With PBEsol on HSE06 geometries, we obtain for a vacancy (VSi) in diamond cubic Si (charge +1, spin 1/2, about D2d symmetry, nucleus: Si with 4 Si at 2.34 to 2.39 Å, 2.35 Å from the atom with the most spin, mean of 8 alike) (remark: the ground state is unsure; may not be the lowest state of this charge; not fully relaxed; not the lowest state that a search found) a net spin within the atom's Voronoi cell of 0.019 electrons.
With r2SCAN on HSE06 geometries, we obtain for B on Ge's site next to interstitial H in zinc-blende SiGe (space group F-43m) (an ordered alloy, charge -1, spin 1/2, about C3v symmetry, nucleus: Si with 4 Ge at 2.39 to 2.41 Å, 3.71 Å from the atom with the most spin, mean of 3 alike) (remark: this charge is never the stable one; probably depends on the cell's size) a net spin within the atom's Voronoi cell of 0.023 electrons.
Calculations on an oxygen divacancy (VO–VO) in cubic Y2O3 (space group Ia-3) (charge +1, spin 1/2, about C2 symmetry, nucleus: Y with 5 O at 2.22 to 2.32 Å, 4.19 Å from the atom with the most spin, mean of 2 alike) with HSE06 yield a net spin within the atom's Voronoi cell of 0.112 electrons, a PAW-sphere s spin population of the atom of 0.008 electrons, a N_p↑ − N_p↓ in the atom's PAW sphere of 0.016 electrons, a d-projected spin magnetization within the atom's PAW sphere of 0.037 electrons and a f-projected spin magnetization within the atom's PAW sphere of 0.001 electrons.
Calculations on Mg on Si's site next to a vacancy of C in 4H-SiC (space group P63mc) (4H polytype, charge +1, spin 1/2, on the hexagonal site of Si and the quasi-cubic site of C, about C1 symmetry, nucleus: Si with 4 C at 1.86 to 1.89 Å, 1.86 Å from the atom with the most spin) with DD-PBE0 on HSE06 geometries yield a net spin within the atom's Voronoi cell of 0.002 electrons.
With r2SCAN on HSE06 geometries, we obtain for a Zn-on-Si substitution (ZnSi) in β-Si3N4 (charge 0, spin 1, about Cs symmetry, nucleus: Zn with 4 N at 1.89 to 1.99 Å, part of the defect, 1.95 Å from the atom with the most spin) a net spin within the atom's Voronoi cell of 0.037 electrons.
With r2SCAN on HSE06 geometries, we obtain for a C-on-Si substitution paired with a Si vacancy defect (CSi–VSi) in alpha-quartz SiO2 (space group P3_221) (charge -3, spin 1/2, about C1 symmetry, nucleus: C with 3 O at 1.20 to 1.35 Å, part of the defect, 6.07 Å from the atom with the most spin) (remark: HSE06, which gave the structure, may spread the hole too far) a net spin within the atom's Voronoi cell of 0.000 electrons.
With DD-PBE0 on HSE06 geometries, we obtain for Cu on Zn's site next to a vacancy of O in wurtzite ZnO (space group P63mc) (charge +2, spin 1/2, about Cs symmetry, nucleus: Cu with 3 O at 1.85 to 1.89 Å, part of the defect and with the most spin) a net spin within the atom's Voronoi cell of 0.718 electrons.
Calculations on Fe on In's site in bixbyite In2O3 (space group Ia-3) (charge 0, spin 5/2, on the In site with 6 O at a mean 2.19 Å, about C2 symmetry, nucleus: Fe with 6 O at 2.02 to 2.16 Å, part of the defect and with the most spin) with r2SCAN on HSE06 geometries yield a net spin within the atom's Voronoi cell of 4.198 electrons.
Calculations on C on O's site in monoclinic ZrO2 (space group P21/c) (charge +3, spin 1/2, on the O site with 3 Zr at a mean 2.09 Å, about C1 symmetry, nucleus: C with 2 O at 1.38 to 1.39 Å and 3 Zr at 2.33 to 2.64 Å, part of the defect and with the most spin) with r2SCAN on HSE06 geometries yield a net spin within the atom's Voronoi cell of 0.511 electrons.
With HSE06, we obtain for Ni on Hf's site in monoclinic HfO2 (space group P21/c) (charge -2, spin 1, about C1 symmetry, nucleus: Ni with 4 O at 1.97 to 2.20 Å, part of the defect and with the most spin) a net spin within the atom's Voronoi cell of 1.766 electrons, a PAW-sphere s spin population of the atom of 0.003 electrons, a N_p↑ − N_p↓ in the atom's PAW sphere of 0.004 electrons and a d-projected spin magnetization within the atom's PAW sphere of 1.736 electrons.
With r2SCAN on HSE06 geometries, we obtain for an As-on-N substitution (AsN) in wurtzite AlN (charge +1, spin 1/2, about C3v symmetry, nucleus: Al with 4 N at 1.86 to 1.93 Å, 4.77 Å from the atom with the most spin, mean of 3 alike) a net spin within the atom's Voronoi cell of 0.006 electrons.
With r2SCAN on HSE06 geometries, we obtain for Fe on Al's site in alpha-Al2O3 (space group R-3c) (charge 0, spin 5/2, about C3 symmetry, nucleus: Al with 6 O at 1.85 to 1.98 Å, 3.47 Å from the atom with the most spin, mean of 3 alike) a net spin within the atom's Voronoi cell of 0.004 electrons.
With HSE06, we obtain for an O vacancy defect paired with H in an interstitial position (v_O–H_i) in zircon-type HfSiO4 (charge 0, spin 1/2, about Cs symmetry, nucleus: Si with 4 O at 1.62 Å, 7.27 Å from the atom with the most spin) (remark: this charge is never the stable one) a net spin within the atom's Voronoi cell of 0.003 electrons, a PAW-sphere s spin population of the atom of 0.002 electrons and a N_p↑ − N_p↓ in the atom's PAW sphere of 0.002 electrons.
Calculations on a vacancy of Hf next to a vacancy of O in HfZrO4 (space group Pc) (polar orthorhombic phase, Hf and Zr in alternate (001) planes, charge -3, spin 1/2, on the O site with 2 Hf and 1 Zr at a mean 2.11 Å, about C1 symmetry, nucleus: Hf with 7 O at 2.04 to 2.24 Å, 3.4 Å from the atom with the most spin) with DD-PBE0 on HSE06 geometries yield a net spin within the atom's Voronoi cell of 0.004 electrons.
Calculations on C on La's site in hexagonal La2O3 (space group P-3m1) (charge +3, spin 1, about C1 symmetry, nucleus: La with 7 O at 2.32 to 2.70 Å, 2.7 Å from the atom with the most spin) with DD-PBE0 on HSE06 geometries (remark: a lower, rearranged state exists; not fully relaxed) yield a net spin within the atom's Voronoi cell of 0.012 electrons.